We ran PET-OMat-S (machine-learned potential) on HfFeGa5 (P4/mmm) and found that its bulk modulus K is 109 GPa.
We ran DFT (PBEsol) on Sr6STeSe4 (C2/m) and found that its bulk modulus K is 44 GPa.
When PtNi2Si2 (P4/mbm) is calculated with DFT (PBEsol), the bulk modulus K is 216 GPa.
We ran PET-MAD-S 1.6+D3(BJ) (machine-learned potential) on YLuAt6 (Amm2) and found that its bulk modulus K is 12 GPa.